Computed values

| Crystal | Space group | Case | Method | Remark | Result |
|---|---|---|---|---|---|
| cubic Si | Fd-3m | rhenium replacing silicon at the Frank partial dislocation bordering an inserted extra plane, Burgers vector 1/3⟨111⟩, line along ⟨110⟩, fault plane (111), core structure: 5/7 ring, with every atom fourfold, one defect per 15.4 Å of line | r2SCAN meta-GGA | this method missed its lab check | binding energy to the dislocation (positive if they attract, charge -1) 1.27 eV; binding energy to the dislocation (positive if they attract, charge 0) 1.40 eV |
| cubic SiC | F-43m | interstitial Li at the core of the 90° Shockley partial dislocation with C core atoms, Burgers vector 1/6⟨112⟩, line along ⟨110⟩, glide plane (111), core structure: glide set, with the double-period reconstruction, one defect per 12.3 Å of line | r2SCAN meta-GGA | this method missed its lab check in Si | binding energy to the dislocation (positive if they attract, Fermi level 0.52 eV above the valence band) 0.88 eV; binding energy to the dislocation (positive if they attract, Fermi level 1.72 eV above the valence band) 0.88 eV |
| cubic gallium arsenide GaAs | F-43m | As-site O at a perfect 60° dislocation with As core, Burgers vector 1/2⟨110⟩, line along ⟨110⟩, glide plane (111), core structure: glide set, with a 5/7 ring and a single period, one defect per 16.0 Å of line | r2SCAN meta-GGA | this method missed its lab check in Si; the core shifts or is rebuilt, so it depends on the defects' spacing | binding energy to the dislocation (positive if they attract, charge 0) 1.94 eV |